(210) MgCu4Sn-type MgNdNi$_{4}$ surface; r2SCAN; surface energy per unit area 1.74 J/m²
BeO$_{4}$Rb$_{2}$Si in P6$_{3}$mc; r2SCAN; volume 14.1 Å³ per atom
Ba3Ti14N21 in P3, interstitial H; r2SCAN; binding energy of an extra hydrogen atom to the host lattice 1.60 eV; excess volume of the cell with one added H atom over the pristine cell 0.0 Å3; change in total magnetization of the cell upon insertion of one H atom 0.00 μ_B
Nd$_{2}$NiO$_{4}$ in Immm; r²SCAN+U (remark: 4f moments left out); net magnetization 0.00 μB/atom
CaTb3Y12N16 in P4/mmm, (100) surface; RPBE; RPBE adsorption energy of H -0.92 eV; RPBE adsorption energy of Cl -3.26 eV; hydrogen adsorption energy minus chlorine adsorption energy calculated with the RPBE functional 2.34 eV
(111) Cu$_{3}$NbPo$_{4}$ surface in P-43m; r2SCAN (remark: may be polar); surface energy per unit area 0.53 J/m²
InNbO$_{3}$ in R-3; HSE06; computed minimum direct energy gap 2.05 eV; computed band gap in the presence of spin-orbit coupling 1.53 eV
Hf$_{3}$La$_{2}$O$_{9}$ in P-3c1; r2SCAN; heat of formation -3.75 eV per atom